DFT results

Formula; Symmetry; Case; Theory; Remark; Total magnetic moment per atom [Bohr magnetons per atom]
AgCrTe2; R-3m; (11-20) surface, 5.9 Å film; GGA-PBEsol; -; 0.75
Mn₃Sn; P6₃/mmc; (101̄0)-oriented surface, 4.6 Å thin film; PBEsol+SOC; doubtful; 0.43
Rb₂NiCl₅; I4mm; -; HSE06 hybrid DFT; -; 0.12
KGdTe₄; P4/nbm; (1 0 0)-oriented surface, 13.5 Å thin film; r2SCAN meta-GGA; -; 1.17